Simulation summary

crystal; space group; case; method; remark; result
monoclinic HfO2; P21/c; Ba on Hf's site, net spin 0 μB at charge 0 and 1 μB at charge -1; r²SCAN; "one charge is never the lowest (negative U); such values missed their lab check"; "effective mode energy in charge state 0, one-dimensional 0/-1 configuration coordinate 40 meV; energy released on relaxing charge state -1 from the equilibrium geometry of charge state 0 to its own 3.70 eV; electron–phonon coupling strength (Huang–Rhys factor) in charge state -1, from the geometry of charge state 0 130; effective mode energy in charge state -1, one-dimensional 0/-1 configuration coordinate 26 meV"
Ga1 N1; -; hydrogen–lithium complex (H_i–Li_Ga), net spin 1 μB at charge 0 and 0 μB at charge -1; HSE; such values missed their lab check; "effective mode energy in charge state 0, one-dimensional 0/-1 configuration coordinate 33 meV; energy released on relaxing charge state -1 from the equilibrium geometry of charge state 0 to its own 0.71 eV; electron–phonon coupling strength (Huang–Rhys factor) in charge state -1, from the geometry of charge state 0 16; effective mode energy in charge state -1, one-dimensional 0/-1 configuration coordinate 39 meV; free-to-bound emission linewidth at 0 K (electron capture in charge state 0) 0.45 eV"
α-quartz SiO2; No. 154; hydrogen–fluorine complex (H_i–F_i), net spin 1 μB at charge +1 and 0 μB at charge 0, in a metastable form at charge +1; HSE; "one charge would lose its carrier to a band; such values missed their lab check"; "effective mode energy in charge state +1, one-dimensional +1/0 configuration coordinate 23 meV; energy released on relaxing charge state 0 from the equilibrium geometry of charge state +1 to its own 1.24 eV; electron–phonon coupling strength (Huang–Rhys factor) in charge state 0, from the geometry of charge state +1 30; effective mode energy in charge state 0, one-dimensional +1/0 configuration coordinate 33 meV; free-to-bound emission linewidth at 0 K (electron capture in charge state +1) 0.68 eV"
monoclinic Ga1 In1 O4 Zn1; No. 10; vacancy–vacancy complex (V_O–V_In), with its cations ordered, on the In site with 6 O neighbours at a mean 2.19 Å and the O site with 3 In + 1 Zn neighbours at a mean 2.12 Å, net spin 1 μB at charge 0 and 0 μB at charge -1; HSE; such values missed their lab check; "effective mode energy in charge state 0, one-dimensional 0/-1 configuration coordinate 27 meV; energy released on relaxing charge state -1 from the equilibrium geometry of charge state 0 to its own 1.22 eV; electron–phonon coupling strength (Huang–Rhys factor) in charge state -1, from the geometry of charge state 0 33; effective mode energy in charge state -1, one-dimensional 0/-1 configuration coordinate 32 meV; free-to-bound emission linewidth at 0 K (electron capture in charge state 0) 0.51 eV"
α-Al2O3; No. 167; yttrium-for-aluminum substitution (Y_Al), net spin 1 μB at charge +1 and 0 μB at charge 0; r²SCAN; "one charge would lose its carrier to a band; depends on the cell's size; such values missed their lab check"; "effective mode energy in charge state +1, one-dimensional +1/0 configuration coordinate 37 meV; energy released on relaxing charge state 0 from the equilibrium geometry of charge state +1 to its own 0.51 eV; electron–phonon coupling strength (Huang–Rhys factor) in charge state 0, from the geometry of charge state +1 5.6; effective mode energy in charge state 0, one-dimensional +1/0 configuration coordinate 59 meV; free-to-bound emission linewidth at 0 K (electron capture in charge state +1) 0.54 eV"
4H-SiC; -; oxygen at an interstitial site (O_i), net spin 1 μB at charge +1 and 0 μB at charge 0, in a metastable form at charge 0; DD-r²SCAN; such values missed their lab check; "effective mode energy in charge state +1, one-dimensional +1/0 configuration coordinate 43 meV; energy released on relaxing charge state 0 from the equilibrium geometry of charge state +1 to its own 1.39 eV; electron–phonon coupling strength (Huang–Rhys factor) in charge state 0, from the geometry of charge state +1 21; effective mode energy in charge state 0, one-dimensional +1/0 configuration coordinate 64 meV"
diamond cubic Si; Fd-3m; Sc on Si's site, net spin 0 μB at charge +1 and 1 μB at charge 0, in a metastable form at charge +1; HISS; such values missed their lab check; "effective mode energy in charge state +1, one-dimensional +1/0 configuration coordinate 14 meV; energy released on relaxing charge state 0 from the equilibrium geometry of charge state +1 to its own 0.21 eV; electron–phonon coupling strength (Huang–Rhys factor) in charge state 0, from the geometry of charge state +1 14; effective mode energy in charge state 0, one-dimensional +1/0 configuration coordinate 15 meV; free-to-bound emission linewidth at 0 K (electron capture in charge state +1) 0.06 eV"
monoclinic ZrO2; -; silicon-for-zirconium substitution (Si_Zr), net spin 1 μB at charge +1 and 0 μB at charge 0, in a metastable form at charge 0; r²SCAN; "it has rearranged away from the named sites; such values missed their lab check"; "effective mode energy in charge state +1, one-dimensional +1/0 configuration coordinate 32 meV; energy released on relaxing charge state 0 from the equilibrium geometry of charge state +1 to its own 1.39 eV; electron–phonon coupling strength (Huang–Rhys factor) in charge state 0, from the geometry of charge state +1 35; effective mode energy in charge state 0, one-dimensional +1/0 configuration coordinate 35 meV; free-to-bound emission linewidth at 0 K (electron capture in charge state +1) 0.62 eV"
In1 P1; -; gallium-for-phosphorus substitution (Ga_P), net spin 2 μB at charge +2 and 3 μB at charge +1; HISS; "one charge is never the lowest (negative U); the same atoms are lower as another defect; the spin is unsure; such values missed their lab check"; "effective mode energy in charge state +2, one-dimensional +2/+1 configuration coordinate 9 meV; energy released on relaxing charge state +1 from the equilibrium geometry of charge state +2 to its own 0.79 eV; electron–phonon coupling strength (Huang–Rhys factor) in charge state +1, from the geometry of charge state +2 43; effective mode energy in charge state +1, one-dimensional +2/+1 configuration coordinate 18 meV; free-to-bound emission linewidth at 0 K (electron capture in charge state +2) 0.24 eV"
zircon-type HfSiO4; -; hafnium-site vacancy (V_Hf), net spin 2 μB at charge +2 and 1 μB at charge +1, in a metastable form at charge +1; r²SCAN; "one charge would lose its carrier to a band; such values missed their lab check"; "effective mode energy in charge state +2, one-dimensional +2/+1 configuration coordinate 29 meV; energy released on relaxing charge state +1 from the equilibrium geometry of charge state +2 to its own 0.81 eV; electron–phonon coupling strength (Huang–Rhys factor) in charge state +1, from the geometry of charge state +2 18; effective mode energy in charge state +1, one-dimensional +2/+1 configuration coordinate 35 meV; free-to-bound emission linewidth at 0 K (electron capture in charge state +2) 0.47 eV"
monoclinic Hf1 O4 Zr1; No. 7; copper-for-hafnium substitution (Cu_Hf), net spin 3 μB at charge +2 and 4 μB at charge +1, in a metastable form at charge +2; HSE; "the same atoms are lower as another defect; may be a broken-symmetry spin state; one charge is never the lowest (negative U); the spin is unsure; such values missed their lab check"; "effective mode energy in charge state +2, one-dimensional +2/+1 configuration coordinate 26 meV; energy released on relaxing charge state +1 from the equilibrium geometry of charge state +2 to its own 0.98 eV; electron–phonon coupling strength (Huang–Rhys factor) in charge state +1, from the geometry of charge state +2 27; effective mode energy in charge state +1, one-dimensional +2/+1 configuration coordinate 29 meV"
beta-Si3N4; -; nitrogen-site vacancy (V_N), on the N site with 3 Si neighbours at a mean 1.73 Å, net spin 1 μB at charge +2 and 0 μB at charge +1; DD-r²SCAN; "one charge is never the lowest (negative U); such values missed their lab check"; "effective mode energy in charge state +2, one-dimensional +2/+1 configuration coordinate 34 meV; energy released on relaxing charge state +1 from the equilibrium geometry of charge state +2 to its own 1.67 eV; electron–phonon coupling strength (Huang–Rhys factor) in charge state +1, from the geometry of charge state +2 37; effective mode energy in charge state +1, one-dimensional +2/+1 configuration coordinate 42 meV; free-to-bound emission linewidth at 0 K (electron capture in charge state +2) 0.66 eV"